Simulation summary

When Ba2CaSeO6 [Fm-3m] is calculated with r²SCAN with independent particles and G0W0's gap, at 285 nm, the birefringence Δn at 285 nm for a photon energy below the direct gap is 0.000 and the index of refraction at λ = 285 nm (if hν is below the direct bandgap) is 2.00.